compound	space group	system	method	remark	result
ZrTaCSn	P-3m1	N substitutional on C (next to 6 Zr), 1 in every 8 substituted	DFT-r2SCAN	-	lattice parameter along the a axis 3.311 Å; cell parameter along the c axis 14.11 Å; average nearest-neighbor distance at the 6-coordinate dopant site 2.290 Å; relative variation of the volume per atom -0.598 %
HgZnS2	Pna21	(010) surface, 4.0 Å film	DFT-PBEsol	-	surface energy σ 0.28 J/m²
V2Ru	-	(0001) slab, ~13 Å thick ({111} of the parent cubic lattice), outermost V replaced by Nb	DFT-HSE06	-	E_vac − EF 3.45 eV
Pb5GeSe6	P-62m	-	optPBE-vdW	doubtful: the gap is so narrow that the bands may be crossed or inverted	theoretical electronic band gap 0.03 eV